Compound  Space group  System  Theory  Remark  Result
rhombohedral Mo2RuNiSi2  R3m  neutral ruthenium-site vacancy (VRu), 24-site supercell  r²SCAN  -  density of states within about 0.4 eV of the Fermi level 0.631 states/eV per atom; spin polarisation near the Fermi level 29.43 %; net spin moment of the cell 3.43 μB; largest spin moment on one atom 0.580 μB
trigonal CeH2P2O6  P-3m1  -  HSE06+D3  -  calculated band gap 3.43 eV
monoclinic HfIn7Bi8  C2  pair in the close arrangement  HSE06  -  density of states within about 0.4 eV of the Fermi level 0.420 states/eV per atom
tetragonal VPd2NiGe2  P-4m2  (001) surface, 13.3 Å thick film  PBEsol+DMFT  -  calculated band gap 0.00 eV
Ta6RhPt5  Immm  (001) surface, 11.8 Å film  r²SCAN  -  calculated band gap 0.00 eV
Ti6Pt7Al16  Fm-3m  Nb substituting for Ti, 1 in 6  PBEsol  -  density of states within about 0.4 eV of the Fermi level 0.357 states/eV per atom
orthorhombic CoNiB  Fdd2  (010) surface, 4.6 Å thick film  HSE06  -  density of states within about 0.2 eV of the Fermi level 0.239 states/eV per atom; spin polarisation near the Fermi level -0.54 %; largest spin moment on one atom 1.532 μB
tetragonal Zr2Co2Sn  P4/mbm  -  r²SCAN  -  formation energy -0.34 eV per atom
monoclinic BiAlTe3  P2_1/m  (010) surface, 4.1 Å thick film  r²SCAN  -  calculated band gap 2.00 eV
monoclinic MoPt2Se5Te  Cm  -  r2SCAN+rVV10  -  lattice constant a 6.165 Å; lattice constant b 11.13 Å; lattice constant c 6.422 Å; density 8.023 g/cm³; mean distance to the nearest neighbour 2.482 Å; β of the conventional cell 108.7 °
monoclinic In3Ga5P8  Cm  silicon dopant on a gallium site (SiGa) (site 2 of 5), sublattice concentration 1/15  HSE06  -  calculated gap between filled and empty levels 0.000 eV
hexagonal Mg5Ni  P-62m  platinum dopant on a nickel site (PtNi), sublattice concentration 1/6  r²SCAN  -  lattice constant a 5.245 Å; lattice constant c 4.767 Å; mean distance from the doped site to its 12 nearest neighbours 2.958 Å; change in volume per atom -0.043 %
cubic RhPdCuIn  F-43m  neutral rhodium on the copper site (RhCu), relative to the pure elements, supercell of 32 atoms  MACE-MPA-0 (machine-learned potential)  -  formation energy 0.81 eV
cubic MgIr2In  Fm-3m  (110) surface, 11.1 Å thick film  HSE06  -  work function 4.55 eV
tetragonal Cs2AgAuCl6  I4/mmm  -  HISS+SOC  -  calculated smallest direct gap 2.335 eV
Ba3SrTa2O9  P-3m1  Re substituting for Ta, 1 in 4  r²SCAN  -  lattice constant a 5.950 Å; lattice constant c 7.524 Å; mean distance from the doped site to its 6 nearest neighbours 1.982 Å; change in volume per atom -1.022 %
AgSn2TeSe3  R-3m  -  OFR2  -  density of states within about 0.4 eV of the Fermi level 0.425 states/eV per atom
orthorhombic Mn2Al5Ga  Pnnm  -  MACE-MPA-0 (machine-learned potential)  -  bulk modulus 94 GPa
cubic Fe5Al8  I-43m  -  HSE06  -  density of states within about 0.4 eV of the Fermi level 0.293 states/eV per atom; spin polarisation near the Fermi level -10.03 %; largest spin moment on one atom 2.843 μB
tetragonal ZrNi4P2  P4_2/mnm  -  HSE06  doubtful: the average over energy may be far from the value at the Fermi level itself, and can even change the other way  density of states within about 0.4 eV of the Fermi level 0.486 states/eV per atom
hexagonal Ta3Te4  P6_3/m  -  PET-OMat-S (machine-learned potential)  -  elastic constant C44 48.96 GPa; highest zone-centre vibration of the computed cell 202.2 cm⁻¹; Poisson's ratio (Hill average) 0.271; longitudinal speed of sound in a polycrystal 3.339 km/s; transverse speed of sound in a polycrystal 1.873 km/s; elastic Debye temperature 208.4 K
hexagonal Y3FeAl3Sn2  P-62m  -  PET-OMat-S (machine-learned potential)  without LO-TO splitting  highest zone-center phonon 324 cm⁻¹
tetragonal tin monoarsenide (SnAs)  I4mm  (100) surface, 4.0 Å thick film  WC  -  work function 4.57 eV
monoclinic V2WSi3Ge3  C2  -  MACE-MPA-0 (machine-learned potential)  -  shear modulus (Hill average) 134.3 GPa; Young's modulus (Hill average) 329.4 GPa; highest zone-centre vibration of the computed cell 350.4 cm⁻¹; energy of mixing from V2WSi6 and V2WGe6 in the C222 structure 28.77 meV/atom; Poisson's ratio (Hill average) 0.226; longitudinal speed of sound in a polycrystal 6.942 km/s